First-principles data

Compound & System & Functional & Remark & Result \\
\hline
m-HfO$_{2}$ ($\bar{1}$01) slab in vacuum (P21/c, 8 cation layers) & with 1 × (3 O replaced by 2 N) on each face per 35 Å² cell & one-shot HSE06 on r2SCAN+rVV10 orbitals and geometries & this method missed its lab check; the k-mesh can miss a band edge & ionization energy from the bulk VBM averaged over both surfaces 7.75 eV \\
freestanding ZrO$_{2}$ membrane with (112) faces and 8 cation layers, derived from the tetragonal P42/nmc polymorph & indexed on a 3.6 × 3.6 × 5.2 Å cell, at -1.5% biaxial strain, bare & r2SCAN+rVV10 & not checked against measurements; the k-mesh can miss a band edge & average ionization potential of the two surfaces 6.08 eV; EA (average of both surfaces) 2.40 eV; computed band gap (counting any surface states) 3.7 eV \\
m-Hf$_{0.5}$Zr$_{0.5}$O$_{2}$ (001) slab in vacuum (P21/c, 6 cation layers) & Hf and Zr in alternate planes, with 1 × (3 O replaced by 2 N) on each face per 27 Å² cell & HSE06 on r2SCAN+rVV10 geometries & not checked against measurements; the k-mesh can miss a band edge & ionization energy (IE) on the side with the higher vacuum energy 7.10 eV; lower of the two faces' vacuum levels minus the valence band edge energy 7.00 eV; electron affinity of the surface with the higher vacuum level 3.10 eV; electron affinity of the surface with the lower vacuum level 2.99 eV; computed band gap (counting any surface states) 4.0 eV \\